Compound & Space group & Case & Method & Remark & Result \\
\hline
Nb$_{4}$MoS$_{10}$ & R3m, rhombohedral & neutral Vac$_{S}$ defect (site 1 of 10), 45-atom supercell, referenced to the pure elements & r2SCAN+D3(BJ) & - & formation energy 2.56 eV \\
Y$_{8}$O$_{5}$N & C222, orthorhombic & - & PBEsol & doubtful: it relaxed to a cell whose proportions differ from the given one's by over 8% & density of states N(E) averaged over approximately E$_{F}$ ± 0.4 eV 0.575 states/eV per atom; mixing energy relative to Y$_{4}$N$_{3}$ and Y$_{4}$O$_{3}$ in the I4/mmm structure -14.81 meV atom⁻¹ \\
KIrF$_{6}$ & R-3m, rhombohedral & - & r²SCAN & - & volume per atom 15.0 Å^3/atom \\
Na$_{2}$BeGeAs$_{2}$ & P3m1, trigonal & neutral Ge$_{As}$ defect (next to 3 Ge), 54-atom supercell, referenced to the pure elements & r2SCAN+rVV10 & doubtful: it includes the strain energy of another functional's geometry & formation energy 1.35 eV \\
Cu$_{4}$In & C2/c, monoclinic & Mg$_{In}$ defect, 1-in-6 replacement & r2SCAN+D3(BJ)-ATM & doubtful: it includes the strain energy of another functional's geometry & substitution energy E$_{sub}$ -0.12 eV \\
PtCu$_{3}$ & P6$_{3}$/mmc, hexagonal & Ga$_{Pt}$ defect, 25% Ga-doped & r²SCAN & - & a-axis lattice constant 5.194 Å; cell length c 4.257 Å; average bond length at the dopant site (12 nearest neighbors) 2.597 Å; per-atom volume change ΔV/V$_{0}$ -0.548 % \\
C15 YbFe2 & Fd-3m & neutral Fe vacancy, 24-atom cell & HSE06 & - & density of states N(E) averaged over approximately E$_{F}$ ± 0.4 eV 0.688 states/eV per atom; electron spin polarization in an energy window around E$_{F}$ -68.89 %; net μ$_{spin}$ per cell 35.9 Bohr magnetons; largest local spin magnetic moment μ$_{spin}$ 2.781 Bohr magnetons \\
τ-Co$_{20}$Al$_{3}$B$_{6}$ & - & Br$_{B}$ defect, 1-in-6 replacement & SevenNet-0 (machine-learned potential) & - & substitution energy E$_{sub}$ 5.20 eV \\
ordered In$_{0.4}$Ga$_{0.6}$Sb & I-4m2, tetragonal & (100) facet, 4.4 Å thick layer & r2SCAN+rVV10 & - & E$_{vac}$ − E$_{CBM}$ 3.96 eV \\
Ba3RuFe2O9 & P-3m1 & - & OFR2 & doubtful: it includes the strain energy of another functional's geometry & heat of formation -2.05 eV/atom \\
Ba$_{4}$PI$_{5}$ & C2/m, monoclinic & (010) facet, 9.7 Å thick layer & HSE06 & - & avg. NN distance r$_{NN}$ 3.245 Å; slab thickness between the outermost nuclei 8.294 Å; smallest interatomic separation 2.975 Å \\
Ba$_{4}$Cu$_{3}$ & C2/m, monoclinic & - & r²SCAN & - & B$_{0}$ 17 GPa \\
Mg$_{8}$Au$_{2}$Cu$_{4}$AlGa & P2/m, monoclinic & - & SOGGA & doubtful: it includes the strain energy of another functional's geometry & mixing energy relative to Mg$_{4}$AuCu$_{2}$Ga and Mg$_{4}$AuCu$_{2}$Al in the R-3m structure -0.300 meV atom⁻¹ \\
TaNbC & P3m1 & - & optB86b-vdW & doubtful & ⟨v$_{F}$⟩ 3.250 10⁵ m/s \\
VMo$_{2}$ & P2$_{1}$/m, monoclinic & (001) facet, 14.9 Å thick layer & r2SCAN+SOC & - & workfunction 4.07 eV \\
SrAgAl6 & P4/mmm & - & PBEsol & - & density of states N(E) averaged over approximately E$_{F}$ ± 0.4 eV 0.267 states/eV per atom \\
ZrSbSe & C2/m & Pb substituting for Sb, 1 in 10 & v2-sregTM & - & density of states N(E) averaged over approximately E$_{F}$ ± 0.4 eV 0.231 states/eV per atom \\
Cu$_{4}$Al & P2$_{1}$/m, monoclinic & - & HSE06 & - & calculated VBM–CBM gap 0.00 eV \\
9R-BaRuO3 & R-3m & Y substituting for Ba (site 2 of 2), 1 in 6 & SOGGA & doubtful: it includes the strain energy of another functional's geometry & substitution energy E$_{sub}$ -0.33 eV \\
β-Y$_{2}$Si$_{2}$O$_{7}$ & C2/m, monoclinic & W$_{Y}$ defect, 1-in-6 replacement & HSEsol & - & calculated largest eigenvalue gap in the neighborhood of the Fermi level 3.535 eV; calculated electronic gap between occupied and empty levels 2.760 eV; net μ$_{spin}$ per cell 3 Bohr magnetons; largest local spin magnetic moment μ$_{spin}$ 1.722 Bohr magnetons \\
kesterite-type Cu$_{2}$ZnGeTe$_{4}$ & - & - & PBEsol0 & doubtful & calculated largest eigenvalue gap in the neighborhood of the Fermi level 1.279 eV \\
Hf$_{3}$SnN$_{2}$ & P6$_{3}$/mmc, hexagonal & neutral Vac$_{N}$ defect, cell size N$_{atoms}$ = 36 & HSE12s & - & density of states N(E) averaged over approximately E$_{F}$ ± 0.4 eV 0.262 states/eV per atom \\
W2MoS6 & Cm & sheet, 1 layer & rev-vdW-DF2 & - & cleavage energy E$_{cl}$ 0.37 J m⁻² \\
Sc$_{3}$BiSe$_{4}$S$_{2}$ & P2$_{1}$/m, monoclinic & - & r²SCAN & - & average distance between S and its 3 nearest neighbours 2.623 Å; average distance between Se and its 3 nearest neighbours 2.752 Å \\
Co$_{5}$Se$_{8}$ & I-4m2, tetragonal & - & r²SCAN & - & density of states N(E) averaged over approximately E$_{F}$ ± 0.4 eV 0.559 states/eV per atom \\
Sb3Te2 & R-3m & P substituting for Te, 1 in 26 & r²SCAN & - & density of states N(E) averaged over approximately E$_{F}$ ± 0.4 eV 0.503 states/eV per atom \\
Mo$_{2}$Sn$_{3}$Te$_{10}$ & C2/m, monoclinic & - & MACE-MPA-0 (machine-learned potential) & doubtful: it relaxed to a cell whose proportions differ from the given one's by over 8% & Debye temperature from elastic constants 139.0 K \\
La$_{3}$Ga$_{6}$Si$_{5}$Ge & R3, rhombohedral & - & BEEF-vdW & - & density of states N(E) averaged over approximately E$_{F}$ ± 0.4 eV 0.369 states/eV per atom \\
LaTiO$_{3}$ & P-1, triclinic & neutral Vac$_{La}$ defect, cell size N$_{atoms}$ = 30 & r2SCAN+SOC & doubtful: the average over energy may be far from the value at the Fermi level itself, and can even change the other way & density of states N(E) averaged over approximately E$_{F}$ ± 0.4 eV 0.158 states/eV per atom \\
Mg$_{2}$V$_{2}$O$_{7}$ & C2/m, monoclinic & P$_{O}$ defect (4-fold site), 1-in-21 replacement & mBJ & - & net μ$_{spin}$ per cell 1 Bohr magnetons; largest local spin magnetic moment μ$_{spin}$ 0.401 Bohr magnetons \\
Ti$_{4}$AlSiC$_{2}$ & P-6m2, hexagonal & neutral Vac$_{Ti}$ defect (site 1 of 2), cell size N$_{atoms}$ = 32 & r2SCAN+rVV10 & - & density of states N(E) averaged over approximately E$_{F}$ ± 0.4 eV 0.404 states/eV per atom \\
La$_{6}$CO$_{5}$ & C2/m, monoclinic & neutral Vac$_{La}$ defect (site 2 of 2), 36-atom supercell, referenced to the pure elements & PBEsol & - & formation energy 2.65 eV \\